Calculated properties

- AlP:Be (F-43m, [Be] = 1.5×10²¹ cm⁻³, 6.25% of the Al sublattice), neutral dopants arranged periodically, fixed undoped r2SCAN cell, without spin-orbit interaction: TASK on r2SCAN geometries (remark: not checked against measurements) free holes per dopant 1
- InSb (F-43m) at a substitutional Ge doping level of 9.0×10²⁰ cm⁻³ (Sb-site dopant fraction x = 6.25%), periodic doping, neutral charge state, lattice vectors held at pristine r2SCAN+rVV10 values, SOC off: LAK on r2SCAN geometries (remark: not checked against measurements) free holes per dopant 1
- ZnTe:Li (F-43m, [Li] = 1.1×10²¹ cm⁻³, 6.25% of the Zn sublattice), periodic doping, neutral charge state, lattice vectors held at pristine r2SCAN+rVV10 values, SOC off: TASK on r2SCAN geometries (remark: not checked against measurements) free holes per dopant 1
- InSb (F-43m) at a substitutional Be doping level of 2.3×10²⁰ cm⁻³ (In-site dopant fraction x = 1.56%), periodic doping, neutral charge state, lattice vectors held at pristine r2SCAN+rVV10 values, SOC off: LAK on r2SCAN geometries (remark: not checked against measurements) free holes per dopant 1